Computed values

DFT (LDA) run on ordered Ge0.75Si0.25 [No. 156], As atom occupying a Si lattice site (site 1 of 4), on 1 of 12 sublattice sites (remark: doubtful: it includes the strain energy of another functional's geometry) finished: substitutional energy = 0.47 eV